DFT results

ScAg2Zn (Cmcm), (110) surface, 10.2 Å film | r2SCAN | surface energy 1.08 J/m2
LaPt$_{4}$Ni (P-31m, no. 162), V$_\text{La}$[0] (next to 6 Ni and 12 Pt), 36-atom cell, from the pure elements | r2SCAN+SOC (remark: doubtful: it includes the strain energy of another functional's geometry) | formation energy 6.03 eV
AsP5 (Cm), sheet, 2 layers | HSE06+D3 | theoretical smallest direct gap 1.279 eV
Ti2RuSi2, (100) film, about 9 Å thick (on the ordered crystal's own axes), with Ta for the outermost Ti | r2SCAN | work function 4.39 eV